r²SCAN predicts that an isolated sheet of MgP2SnS6 has an electron band mass of 0.67 m₀. GGA-PBE predicts that MgGeO3 (magnesium metagermanate) [C2/m, #12] has an electron band mass of 0.34 m₀. MS2 predicts that cubic BaTiO3 [Pm-3m] has an electron band mass of 0.62 m₀. As measured, BaTiO3 (P4mm) has an electron mass of 6.5 m_e (n-type). GGA-PBEsol predicts that Zr3Se2S4 [P-1, #2] (remark: doubtful) has an electron band mass of 0.55 m₀.